Computed values

an unsupported (0001) film of hexagonal (P-3m1) La$_{2}$O$_{3}$, 6 cation layers thick (indexed on a 3.9 × 3.9 × 6.1 Å cell, 2×2 cell, bare, doped with 1 Hf for La and 1 N for O per 53 Å² cell, dopants in the second cation layer) was studied in r²SCAN on r²SCAN+rVV10 geometries (remark: the same calculation in r2SCAN+rVV10 missed its lab check), where its segregation energy from the film's middle (negative if favorable) equals -0.272 eV per Hf.

Within DD-RSH-CAM, the point defect Rh$_\text{Al}$ in Al$_{3}$InP$_{4}$ (space group P$\bar{4}$3m, cubic) (alloy with an ordered atomic arrangement) is found to have a zero-phonon line energy E$_{ZPL}$ for capture of an electron by the defect with charge +1 of 1.81 eV, a reorganization energy for electron capture by the q = +1 defect of 0.17 eV, a mean phonon energy E$_{ph}$ for capture of an electron by the +1 charge state of 34 meV, a Huang–Rhys factor (lower bound) for electron capture in the +1 charge state of 5.1, a classical activation energy for non-radiative electron capture by a centre of charge +1 of 3.88 eV and a luminescence peak if a centre of charge +1 captures an electron radiatively of 1.64 eV.

Copper impurity atoms dissolved in NbSi$_{2}$ (space group P6$_{2}$22, hexagonal) (element-rich limits at μ$_{i}$ = μ$_{i}$(pure element) or where a vacancy formation energy reaches zero, other compounds neglected) was studied in RPBE on r²SCAN geometries (remark: not checked against measurements), where its activation energy for interstitial diffusion at equilibrium under Nb-rich conditions, referenced to the most stable site equals 3.31 eV and its activation energy for interstitial diffusion at equilibrium under Si-rich conditions, referenced to the most stable site equals 2.52 eV.

Within r²SCAN+rVV10, the reaction Ge-Se + H2O → Ge-OH + H-Se of one molecule with one Ge-Se bond in amorphous GeSe2 (lowest found in a search over such bonds) (remark: barely checked against measurements; a learned potential made the glass; probably about 0.2 eV too low, to judge by coupled cluster on molecules) is found to have a transition-state energy relative to the gas-phase molecule and pristine glass of 0.22 eV.

Within harmonic transition-state theory on optB88-vdW//rev-vdW-DF2, the reaction Hf(HBr)N* → HfN* + HBr* on Hf/N-terminated HfN(100) (remark: the same calculation in rev-vdW-DF2 missed its lab check on barriers; freeing the products takes more than this barrier; a reactant or product has no intact minimum; further bonds break past the saddle) is found to have a log₁₀ of the forward rate constant k$_{f}$ (s⁻¹) at 200 °C of 9.9, a log₁₀ of the forward rate constant k$_{f}$ (s⁻¹) at 300 °C of 10.3 and a log₁₀ of the forward rate constant k$_{f}$ (s⁻¹) at 400 °C of 10.7.

The (Ga$_\text{In}$–O$_\text{i}$) defect complex in bixbyite In$_{2}$O$_{3}$ (charge +1, spin 1/2, on the In site with 6 O at a mean 2.19 Å, about C1 symmetry, nucleus: O with 1 Ga at 1.96 Å and 3 In at 2.18 to 2.29 Å, 2.57 Å from the atom with the most spin) was studied in PBEsol on HSE06 geometries, where its ¹⁷O Fermi contact term equals -4.36 MHz, its uniaxial hyperfine constant b of the oxygen-17 nucleus (A∥ = a + 2b) equals -7.51 MHz and its net unpaired spin inside the atomic Voronoi polyhedron equals 0.045 electrons.

The reaction Pb(TMEDA)* + 2 F* → Pb vacancy + PbF2(TMEDA)(g) (TMEDA = tetramethylethylenediamine) at a top Pb atom (originally bonded to 7 F) on β-PbF2(111) (1.35 nm² cell) was studied in RPBE//r²SCAN+rVV10 (remark: not checked against measurements; the vacancy's form may be peculiar to r2SCAN+rVV10), where its desorption energy (E$_{des}$) of the etch product equals 2.03 eV.

the CH$_{3}$CH$_{2}$CH$_{2}$CH$_{3}$ adsorbate on Ir(100) was studied in detailed balance with unit sticking on optB88-vdW//rev-vdW-DF2 (remark: the same calculation in rev-vdW-DF2 missed its lab check on binding energies), where its log10(k$_{d}$/s⁻¹) for desorption at 200 °C equals 8.8, its log10(k$_{d}$/s⁻¹) for desorption at 300 °C equals 10.0 and its log10(k$_{d}$/s⁻¹) for desorption at 400 °C equals 10.8.

Within PW6B95-D3(BJ)//ωB97X-D3(BJ), the gas-phase reaction MoH2Cp2 + Si(NH2)(OSiH3)3 → MoH2(NH2)Cp + Si(OSiH3)3(cyclo[CHCHCHCHCH]) (second reactant: a molecular model of an amino group on oxide; surface modeled: silicon oxynitride) (remark: not checked against measurements) is found to have a Δ$_{r}$H(298 K) of 258.4 kJ/mol.

the reaction of the Cl⁻ anion with WO$_{2}$(OH)–OWO$_{2}$OH (model compound for WO$_{3}$) that cleaves the W–O linkage in water (microsolvated by 3 extra waters, 1 mol/L etchant, metal binds the entering ligand first) was studied in LC-ωPBE-D3(BJ)/SMD//B3LYP-D4 (remark: this method missed its lab check; rough, as its top isn't a saddle; the metal has fewer neighbors than in many solids, so may react far more easily than its film; the metal may hold too few waters; ωB97M-V's barriers on metals are below measured ones; forms with a further bridge, which can be much lower, were left out), where its effective activation Gibbs energy at 25 °C (maximum rise above the lowest preceding minimum, reactants included) equals 43.5 kJ/mol and its per-bond log10 TST rate (rate in s⁻¹) for 1 M etchant at T = 25 °C equals 5.2.

Within rev-vdW-DF2, atomic Cl adsorbed on Ru/Si-terminated CsCl-type RuSi(110) precovered with 8.2 Cl per nm² (A = 0.97 nm²) (remark: the surface itself rearranges; the layer rearranges into a higher form than its reference, and a lower one may exist; the layer has a lower arrangement that the search missed; the search may have missed a lower arrangement of the layer) is found to have a total net Bader charge summed over the adsorbate atoms of -0.59 e, a work-function difference between the surface with and without the adsorbate of -0.18 eV and a highest harmonic vibrational frequency of the adsorbate of 270 cm⁻¹.

Within HSE06 ΔSCF on r²SCAN geometries, a Ga atom (neighbours O at 1.82, 1.86, 1.90 and 1.94 Å; nearest metal Ga at 2.94 Å; 2.2 Å from the defect) at an O vacancy (charge +2; the missing O was bonded to 3 Ga; nearest metals Ga at 2.2 Å, Ga at 2.3 Å, Ga at 2.4 Å, Ga at 2.9 Å and Ga at 3.3 Å) in amorphous Ga-Zn oxide (Ga:Zn = 5:1) (remark: not checked against measurements; a learned potential made the glass; without the cell's charged background, about 0.2 eV higher per unit of positive charge) is found to have a Ga 2p core-level shift (CLS) from the mean Ga binding energy in the pristine film of 0.57 eV.

Within DD-r²SCAN, Zr on Ga's site next to a vacancy of Ga in β-Ga2O3 (space group C2/m) (on the Ga site with 4 O neighbours at a mean 1.84 Å and the Ga site with 4 O neighbours at a mean 1.84 Å, net spin 1 μB at charge -1 and 0 μB at charge -2, in a metastable form at charge -1) (remark: it has rearranged away from the named sites; one charge is never the lowest (negative U); the host also self-traps holes; such values missed their lab check) is found to have a full width at half maximum of the emission band at 0 K for hole capture at charge -2 of 0.56 eV.

The point defect Rh$_\text{Al}$ in Al$_{2}$Pt (space group Fm$\bar{3}$m, cubic) was studied in r2SCAN (remark: not checked against measurements), where its solution energy of Rh relative to bulk Rh and bulk Al equals 1.32 eV.

the product complex for the gas-phase ligand-exchange reaction Hf(C$_{2}$H$_{5}$)Cl$_{3}$ + Zn(C$_{2}$H$_{5}$)$_{2}$ → Hf(C$_{2}$H$_{5}$)$_{2}$Cl$_{2}$ + Zn(C$_{2}$H$_{5}$)Cl (spin multiplicity 1) was studied in ωB97X-D3(BJ), where its zinc–chlorine distance for the bond that the reaction forms equals 2.30 Å and its Mayer bond order of the new Zn–Cl bond made by the reaction equals 0.56.

Within r²SCAN + harmonic transition-state theory, one chlorine atom introduced into the amorphous Al$_{60}$Ti$_{40}$ structure (over-barrier hopping only, averaged over simulation cells) (remark: not checked against measurements; a site's energy may be too low, if the glass itself settled; a most stable site has a host atom moved to another place, and a lower one may have been missed; the glass itself settled at a site, which makes this unsure; the chain of hops may not join up in DFT; mostly host atoms move at a saddle, so the prefactor is poor; for H in metallic glasses such barriers are mostly above the measured ones; a learned potential made the glass; may be off by several orders of magnitude) is found to have a decadic logarithm of the 25 °C diffusion constant in m²/s of -43.0, a decadic logarithm of the 100 °C diffusion constant in m²/s of -35.7 and a decadic logarithm of the 400 °C diffusion constant in m²/s of -22.9.

Within r²SCAN+rVV10, t-phase HfO$_{2}$ (P42/nmc) with 6.25% Nd (cation-site basis) and 1.56% compensating O vacancies (O-site basis) (lattice-matched to the polar phase's (001) plane under 0% biaxial strain, own minimum-energy orientation, cation disorder from a single Hf$_{30}$Nd$_{2}$O$_{63}$ SQS) (remark: this method missed its lab check; the tetragonal cell is distorted, and is tetragonal only on average) is found to have an average clamped static dielectric constant of 29.3, a static permittivity normal to the film at fixed strain, with its fourfold axis in the film's plane of 29.1, a smallest principal component of the clamped static dielectric tensor of 24.4, an intermediate principal low-frequency dielectric constant at constant strain, ionic plus electronic of 28.7 and an ε$_{max}$^S (static, largest principal value) of 34.8.

vacant Ga site near the interface of pseudomorphic Al$_{0.25}$Ga$_{0.75}$N on GaN(0001) (d = 4.2 Å from interface 1 into Al$_{0.25}$Ga$_{0.75}$N, the Ga face (0001) of GaN against Al$_{0.25}$Ga$_{0.75}$N, 4-fold N coordination) was studied in TASK (remark: one site in one model; the defect moves or rebonds away from this site; not converged with the cell's size; the same calculation in HSE06 missed its lab check), where its E(+3/0) − E$_{V}$, with E$_{V}$ of GaN equals 0.08 eV.

O interstitial near the m-HfO$_{2}$(001)/a-SiO$_{2}$ interface (at a depth of 0.1 Å from interface 1 in m-HfO$_{2}$, coordination 1 O at q = +2, 2 Si at q = -2) was studied in HSE06 (remark: one site in one model; a metastable level; includes a wider rearrangement of the stack; the defect moves or rebonds away from this site; not converged with the cell's size; its depth differs with its charge; this method missed its lab check), where its (+1/0) charge transition level above the a-SiO$_{2}$ VBM equals 1.92 eV, its (+1/0) charge transition level below the CBM of amorphous SiO$_{2}$ equals 5.55 eV, its E(0/-1) − E$_{v}$, m-HfO$_{2}$ equals 1.94 eV, its (0/-1) charge-state transition energy measured downward from the bottom of the monoclinic HfO$_{2}$ conduction band equals 3.75 eV, its (0/-1) charge transition level above the a-SiO$_{2}$ VBM equals 2.48 eV and its (0/-1) charge transition level below the CBM of amorphous SiO$_{2}$ equals 4.99 eV.

HCl adsorbate on Al/Cu-terminated η2-CuAl(001) slab (axes b < c < a) was studied in rev-vdW-DF2, where its shortest Cl–Al bond length between adsorbate and surface equals 2.72 Å and its chlorine–hydrogen bond length in the adsorbate equals 1.36 Å.

Ag_Pd in free-standing monolayer penta-PdS$_{2}$ was studied in rev-vdW-DF2 (remark: not checked against measurements), where its formation energy when neutral (from fcc Ag and fcc Pd) equals 1.31 eV.

Within PBEsol, gallium-doped ZrO$_{2}$, antipolar orthorhombic phase (Pbca), 6.25% of cation sites doped, 1.56% of oxygen sites vacant as compensation (lattice-matched to the polar phase's (111) plane under -2% biaxial strain, own minimum-energy orientation, cation disorder from a single Zr$_{30}$Ga$_{2}$O$_{63}$ SQS) (remark: not checked against measurements) is found to have a shortest pseudocubic lattice parameter of 4.974 Å, an intermediate pseudocubic lattice parameter of 5.045 Å and a longest pseudocubic lattice parameter of 5.197 Å.

Within r²SCAN on HSE06 geometries, the (Zr$_\text{Hf}$–O$_\text{i}$) defect complex in HfO$_{2}$ (space group Pca2$_{1}$, orthorhombic) (charge -1, spin 1/2, about C1 symmetry, nucleus: O with 3 Hf at 2.05 to 2.15 Å, 2.48 Å from the atom with the most spin) (remark: this charge is never the stable one; the electron may be partly the host's own; in a test radical the isotropic part was over 25% off the all-electron value) is found to have a ¹⁷O Fermi contact term of -7.73 MHz and a uniaxial hyperfine constant b of the oxygen-17 nucleus (A∥ = a + 2b) of -6.30 MHz.

An O atom (bonded to 1 In and 3 Zn; 3.88 Å from the defect) at interstitial H (charge -1; as H on metal; nearest metals Zn at 1.6 Å, Zn at 1.7 Å, Zn at 2.8 Å, Zn at 3.1 Å and Zn at 3.2 Å) in amorphous In-Zn mixed oxide with a molar In-to-Zn ratio of 1:3 was studied in LAK on r²SCAN geometries (remark: such values missed their lab check; a learned potential made the glass; usually not the lowest form at this charge; includes a lasting rearrangement of the glass), where its nuclear quadrupole coupling constant C_Q of ¹⁷O equals 2.17 MHz.

Within DD-r²SCAN, the (Al$_\text{Si}$–C$_\text{i}$) defect complex in Si-I (net magnetization 0 μB (q = +1), 1 μB (q = 0), metastable geometry for q = 0) (remark: it has rearranged away from the named sites; the same atoms are lower as another defect; such values missed their lab check) is found to have a luminescence band width at 0 K for capture of an electron by the defect with charge +1 of 0.09 eV and a full width at half maximum of the emission band at 0 K for hole capture at charge 0 of 0.08 eV.

The point defect Ru$_\text{Ti}$ in rhombohedral TiBaO$_{3}$ was studied in r2SCAN (remark: the spin is unsure), where its unpaired electron number in the q = -2 state equals 0.0, its local magnetic moment on the Ru atom in charge state +3, within its PAW sphere equals 0.66 μB, its local magnetic moment on the Ru atom in charge state +2, within its PAW sphere equals 1.29 μB, its local magnetic moment on the Ru atom in charge state +1, within its PAW sphere equals 1.95 μB, its local magnetic moment on the Ru atom in charge state 0, within its PAW sphere equals 1.42 μB and its local magnetic moment on the Ru atom in charge state -1, within its PAW sphere equals 0.80 μB.

Within BEEF-vdW on rev-vdW-DF2 geometries, an ordered monolayer of the phosphonic acid C7H9O3P (R-PO(OH)2 → RPO3H* + ½ H2, R = benzyl) on unmodified tantalum (110) (4.35 molecules per square nanometre, with 2 in the computational cell) (remark: not checked against measurements) is found to have a grafting energy per molecule from the vapour onto the ungrafted surface (favourable when negative) of -2.82 eV and a work function of the unfunctionalized surface of 5.00 eV.

Within r2SCAN, an O atom (bonded to 1 In and 3 Zn; 3.11 Å from the defect) at an O vacancy holding one H (charge -1; as H on metal; the missing O was bonded to 2 In and 2 Zn; nearest metals Zn at 1.8 Å, In at 1.8 Å, Zn at 2.3 Å, In at 2.3 Å and Zn at 3.3 Å) in amorphous In-Zn oxide (In:Zn = 2:1) (remark: not checked against measurements; a learned potential made the glass; the structure isn't a minimum in HSE06; it may ionize in a larger cell; metals trap two of the electrons, and in HSE06 such forms are almost never as stable as charge +1; without the cell's charged background, about 0.2 eV higher per unit of positive charge; with the core hole its sign may differ) is found to have an initial-state O 1s core-level shift (CLS) from the mean O binding energy in the defect-free film of 0.17 eV and an initial-state contribution to the O 1s binding energy shift, referenced to the same atom with no defect present of 0.00 eV.

A Ga atom (bonded to 5 O; 3.39 Å from the defect) at an O vacancy holding one H (charge -1; as H on metal; the missing O was bonded to 1 In and 3 Ga; nearest metals Ga at 1.4 Å, Ga at 2.0 Å, Ga at 2.3 Å, In at 3.1 Å and Ga at 3.3 Å) in amorphous In-Ga mixed oxide with a molar In-to-Ga ratio of 1:2 was studied in r2SCAN (remark: such values missed their lab check; a learned potential made the glass; metals trap two of the electrons, and in HSE06 such forms are almost never as stable as charge +1), where its ⁷¹Ga quadrupole coupling constant (C_Q) equals 17.6 MHz and its electric field gradient asymmetry parameter equals 0.34.

Within HSE06 on r²SCAN geometries, a Zn atom (bonded to 4 O; 3.94 Å from the defect) at an O vacancy holding two H (charge +2; as one H on metal and a hydroxyl; the missing O was bonded to 2 In and 1 Zn; nearest metals Zn at 1.9 Å, In at 2.3 Å, In at 2.5 Å, Zn at 2.7 Å and In at 3.4 Å) in amorphous In-Zn mixed oxide with a molar In-to-Zn ratio of 5:1 (remark: such values missed their lab check; a learned potential made the glass; the sign means little, as η is near 1) is found to have a ⁶⁷Zn quadrupolar coupling constant C_Q of 23.2 MHz.

the reaction CH3CH(CH3)OH* → CH3CH(CH3)O* + H* on Mo(110) precovered with 2.3 acac per nm² (1.75 nm² cell, acac: acetylacetonate) was studied in harmonic transition-state theory on rev-vdW-DF2 (remark: this method missed its lab check on clean surfaces' barriers; the layer has a lower arrangement that the search missed; may be too fast, as any rise to the separated fragments isn't counted), where its log₁₀ of the forward rate constant k$_{f}$ (s⁻¹) at 200 °C equals 12.7, its log₁₀ of the forward rate constant k$_{f}$ (s⁻¹) at 300 °C equals 12.8 and its log₁₀ of the forward rate constant k$_{f}$ (s⁻¹) at 400 °C equals 12.8.

The (Mg$_\text{Al}$–Va$_\text{O}$) defect complex in corundum (Al$_{2}$O$_{3}$) (spin magnetic moments of 1 and 0 μB in charge states 0 and -1, respectively) was studied in r2SCAN (remark: from an extrapolated curve; such barriers missed their lab check, and real ones can be far lower), where its hole capture barrier E$_{b}$ (classical, CCD, initial charge state q = -1) equals 0.94 eV.